Computed values

niobium sulfide NbS2 (C2/m, #12); r2SCAN+rVV10; intraband plasma frequency for a-axis polarisation: 1.50 eV; plasma frequency along the b axis: 3.35 eV; intraband plasma frequency for c-axis polarisation: 1.89 eV; maximum plasma frequency over all directions: 3.35 eV
bismuth tin selenide BiSnSe2 (R-3m, #166); r2SCAN+rVV10; intraband plasma frequency for a-axis polarisation: 6.77 eV; plasma frequency along the b axis: 6.77 eV; intraband plasma frequency for c-axis polarisation: 4.51 eV; maximum plasma frequency over all directions: 6.77 eV
In-Sn compound In2Sn (P-3m1, #164); r2SCAN+rVV10; intraband plasma frequency for a-axis polarisation: 10.28 eV; plasma frequency along the b axis: 10.28 eV; intraband plasma frequency for c-axis polarisation: 9.74 eV; maximum plasma frequency over all directions: 10.28 eV
Ba-Cu-Bi compound BaCu2Bi2 (I4/mmm, #139); r2SCAN+rVV10; intraband plasma frequency for a-axis polarisation: 3.70 eV; plasma frequency along the b axis: 3.70 eV; intraband plasma frequency for c-axis polarisation: 2.55 eV; maximum plasma frequency over all directions: 3.70 eV
Cd-In compound CdIn (P4/nmm, #129); r2SCAN+rVV10; intraband plasma frequency for a-axis polarisation: 9.57 eV; plasma frequency along the b axis: 9.57 eV; intraband plasma frequency for c-axis polarisation: 7.64 eV; maximum plasma frequency over all directions: 9.57 eV
Y4Te3Se (P-3m1); r2SCAN+rVV10; intraband plasma frequency for a-axis polarisation: 2.51 eV; plasma frequency along the b axis: 2.51 eV; intraband plasma frequency for c-axis polarisation: 1.79 eV; maximum plasma frequency over all directions: 2.51 eV
ordered In0.8Ga0.2 (I4/m, #87); r2SCAN+rVV10; intraband plasma frequency for a-axis polarisation: 9.91 eV; plasma frequency along the b axis: 9.91 eV; intraband plasma frequency for c-axis polarisation: 9.74 eV; maximum plasma frequency over all directions: 9.91 eV
bismuth indium sulfide Bi4InS7 (Cm, #8); r2SCAN+rVV10; intraband plasma frequency for a-axis polarisation: 2.09 eV; plasma frequency along the b axis: 2.47 eV; intraband plasma frequency for c-axis polarisation: 1.92 eV; maximum plasma frequency over all directions: 2.47 eV